Simulation summary

YSc2GaO in Cmcm by WC (remark: doubtful: it includes the strain energy of another functional's geometry) => mixing energy relative to Y3GaO and Sc3GaO in the Cmcm structure 40.23 meV per atom